Task: estimate the Boltzmann equation in PET-MAD, on a structure that the potential relaxed and DFT didn't result for SnGaCuTe4 (space group Pc, #7) (temperature: 300).
Answer: relative weight of the Wigner coherence term in κ_lat at 300 K (BTE with an ML interatomic potential) 1.27 %, MLIP-BTE ratio of four-phonon to total scattering for heat-conducting modes at T = 300 K 9.9 %, phonon mean-free-path at a normalised accumulated thermal conductivity of 0.5 at 300 K (Peierls–Boltzmann equation, ML interatomic potential) 101.3 nm, a-axis lattice thermal conductivity at 300 K (BTE, machine-learned potential) 3.51 W/(m K), lattice thermal conductivity κ_b at 300 K from BTE calculations with an ML potential 3.71 W/(m K) and c-axis κ_lat at 300 K from Boltzmann transport with a machine-learned force field 4.61 W/(m K)

Task: estimate the r²SCAN+rVV10, from the optical spectrum result for Sn4HfIn11O24 (space group C2, #5) (wavelength: 633, thickness: 10).
Answer: Drude plasma energy ħω_p 1.21 eV